First-principles data

We ran r2SCAN on AlN$_5$Sc$_4$ (Immm, No. 71) (+4.5% isotropic strain within the (001) plane) and found that its unit-cell edge length a is 3.254 Å, its unit-cell edge length b is 4.660 Å, its unit cell dimension c is 15.32 Å, its volumetric mass density is 3.958 g/cm³, its mean nearest-neighbour (NN) spacing is 2.214 Å and its shortest Al–neighbor distance in the first coordination shell is 2.161 Å.
When IrO$_8$Ru$_2$Ti (P2/m, No. 10) (uniaxially strained by +1.6% along [100]) is calculated with PBE, the unit-cell edge length a is 4.631 Å, the unit-cell edge length b is 3.106 Å, the unit cell dimension c is 9.025 Å, the volumetric mass density is 7.294 g/cm³, the mean nearest-neighbour (NN) spacing is 1.980 Å and the shortest Ru–neighbor distance in the first coordination shell is 1.965 Å.
We ran PBE on Cr$_4$Fe$_5$Ge$_4$La (I4/mcm, No. 140) and found that its unit-cell edge length a is 8.154 Å and its unit cell dimension c is 11.91 Å.
When B$_6$Fe$_{20}$Nb$_3$ (Fm$\bar{3}$m, No. 225) is calculated with PBE, the unit-cell edge length a is 10.70 Å.